First-principles data

PBEsol predicts that hexagonal perovskite Ba5Ta4O15 (uniaxial strain ε = -0.8% along [1-100]) (remark: without LO-TO splitting) has a highest-frequency Γ mode without LO–TO splitting of 853 1/cm. HSEsol predicts that Mo2TiS3Se3 (space group R3) (lattice parameters set to Zr2TiS3Se3 values) has a magnetic moment per atom of 0.44 Bohr magnetons per atom. r2SCAN predicts that W3Fe5 (space group P4/mmm) has a magnetic moment per atom of 1.30 Bohr magnetons per atom. SCAN gives LiCu2Rh3S6 (space group R-3) (remark: doubtful: it includes the strain energy of another functional's geometry) a formation energy per atom of -0.58 eV/atom. evGW0@PBEsol gives ZnAlAsSe (space group R3m) (under biaxial strain of -1% in the (0001) plane) a calculated minimum direct energy gap of 2.566 eV. HSE06 predicts that MoGeSi (space group F222) has a calculated VBM–CBM gap of 0.00 eV. HSE06 predicts that HfSc2B6 (space group P6/mmm) has a V/N of 9.9 Å³/atom. r2SCAN predicts that ordered SrGe2Sb1.5As0.5 (space group Cm) has a formation energy per atom of -0.35 eV/atom.